Computed values

- unsupported 6-cation-layer ZrO2 (100) slab cleaved from the cubic Fm-3m phase, 26 Å² surface cell, 1 H2O added to each of the top and bottom faces: r2SCAN+rVV10 (remark: this method missed its lab check; the film left that phase as it relaxed, and what it became depends on the search; the bare film was held to its symmetry) energy change from the bare film (per H2O taken up, negative if favorable) -4.016 eV